{"compound": "Sc₈Te", "space_group": "P6̄2m, No. 189", "system": "(101̄0) facet, 14.5 Å thick film", "method": "HSE06", "calculated band gap [eV]": 0.00}
{"compound": "Pt₂SnBi", "space_group": "P6̄m2, No. 187", "system": "(112̄0) facet, 6.4 Å thick film", "method": "PBEsol", "work function [eV]": 4.47}
{"compound": "Ta3CrAl2C2", "space_group": "P3m1", "system": "neutral Al-on-Ta antisite (site 3 of 3), 32-atom cell, from the pure elements", "method": "HSE06", "remark": "doubtful: it includes the strain energy of another functional's geometry", "formation energy [eV]": 1.82}
{"compound": "CaCr₂B₆", "space_group": "Immm, No. 71", "system": "neutral V_B center (site 2 of 2), 27 atoms/cell", "method": "r²SCAN+rVV10", "density of states within about 0.4 eV of the Fermi level [states/eV per atom]": 0.349, "spin polarisation near the Fermi level [%]": 9.44, "net spin moment of the cell [μB]": 4.808, "largest spin moment on one atom [μB]": 1.951}
{"compound": "SrTl", "system": "(110)-oriented film, thickness: approx. 8 Å", "method": "PBEsol", "work function [eV]": 3.27}
{"compound": "Sn5Te7", "space_group": "P-3m1", "method": "LDA", "density of states within about 0.4 eV of the Fermi level [states/eV per atom]": 0.498}
{"compound": "SrZnBiH", "space_group": "P3m1, No. 156", "system": "(112̄0) facet, 9.0 Å thick film", "method": "r2SCAN", "ionization energy [eV]": 4.41}
{"compound": "Ba₄TaRu₃O₁₂", "space_group": "R3̄m, No. 166", "system": "neutral V_O center (next to 2 Ru), 40-atom simulation cell, with respect to the elemental phases", "method": "r²SCAN+D3(BJ)", "remark": "doubtful: it includes the strain energy of another functional's geometry", "formation energy [eV]": 3.74}
{"compound": "VSe₂", "system": "I_Se center in a sheet, 12.5% I doping", "method": "r²SCAN+rVV10", "remark": "doubtful: the moment doesn't fit the electron count, so bands are partly filled on this k-mesh", "calculated widest gap near the Fermi level [eV]": 0.420, "calculated gap between filled and empty levels [eV]": 0.000}
{"compound": "Hf₃Zr₂C₂N₃", "space_group": "I4mm, No. 107", "method": "r²SCAN+SOC", "density of states within about 0.4 eV of the Fermi level [states/eV per atom]": 0.244}
{"compound": "La₄GeSb", "space_group": "P2₁/m, No. 11", "system": "(001) facet, 8.6 Å thick film", "method": "PBEsol", "density of states within about 0.2 eV of the Fermi level [states/eV per atom]": 1.439}
{"compound": "MnAlSi", "space_group": "P4/nmm, No. 129", "system": "(001) facet, 11.4 Å thick film", "method": "HSE06", "net magnetic moment [μB/atom]": 1.14}
{"compound": "AgNbSe₃", "space_group": "Cmcm, No. 63", "method": "r2SCAN", "lattice constant a [Å]": 3.546, "lattice constant b [Å]": 14.70, "lattice constant c [Å]": 8.226, "density [g/cm³]": 6.783, "mean distance to the nearest neighbour [Å]": 2.621, "shortest distance between two atoms [Å]": 2.535}
{"compound": "Ca₃RuFe₂O₉", "space_group": "P3̄m1, No. 164", "method": "PBEsol+U", "net magnetic moment [μB/atom]": 0.76}
{"compound": "Sc₃CoAg₂", "space_group": "Cmmm, No. 65", "system": "(010) facet, 13.7 Å thick film", "method": "HSE12s", "remark": "doubtful: it includes the strain energy of another functional's geometry", "surface energy [J/m2]": 1.45}
{"compound": "RbSbS2", "space_group": "P-1", "method": "PBEsol", "formation energy [eV/atom]": -0.74}